Calculated properties

Within HSE06 on r2SCAN geometries, an O atom (bonded to 1 In, 1 Ga and 2 Zn; 3.00 Å from the defect) at an O vacancy (charge +2; the missing O was bonded to 1 In, 1 Ga and 1 Zn; nearest metals Zn at 2.0 Å, Ga at 2.5 Å, In at 2.5 Å, Zn at 3.2 Å and Ga at 3.6 Å) in amorphous oxide with a metal composition of In:Ga:Zn = 4:2:3 (remark: such values missed their lab check; a learned potential made the glass) is found to have a ¹⁷O C_Q of -2.32 MHz.
Within DFT-r2SCAN, an O atom (bonded to 1 In, 1 Ga and 1 Zn; 3.28 Å from the defect) at an O vacancy holding two H (charge +2; as one H on metal and a hydroxyl; the missing O was bonded to 3 In and 1 Ga; nearest metals Ga at 1.9 Å, In at 2.3 Å, In at 2.4 Å, In at 2.6 Å and In at 3.5 Å) in amorphous InGaZnO4 with a low mass density of 5.53 g cm⁻³ (remark: such values missed their lab check; a learned potential made the glass; includes a lasting rearrangement of the glass) is found to have a ¹⁷O C_Q of 4.04 MHz and an asymmetry parameter of the nuclear quadrupole interaction of 0.60.
Within HSE06 on r2SCAN geometries, an O atom (bonded to 2 In and 2 Ga; 3.37 Å from the defect) at interstitial H (charge -1; as a hydroxyl; nearest metals Ga at 2.5 Å, In at 2.7 Å, Ga at 2.8 Å, In at 3.1 Å and Ga at 3.3 Å) in In-Ga-O in the amorphous phase (In:Ga at. ratio 1:1) (remark: such values missed their lab check; a learned potential made the glass; it may ionize in a larger cell; metals trap two of the electrons, and in HSE06 such forms are almost never as stable as charge +1; includes a lasting rearrangement of the glass; the sign means little, as η is near 1) is found to have a ¹⁷O C_Q of 3.26 MHz.
Within HSE06 on r2SCAN geometries, an O atom (bonded to 4 In at 2.08 to 2.27 Å) in amorphous oxide with a metal composition of In:Ga:Zn = 3:1:2 (defect-free, quenched sample 7) (remark: such values missed their lab check; a learned potential made the glass) is found to have a ¹⁷O C_Q of 4.71 MHz.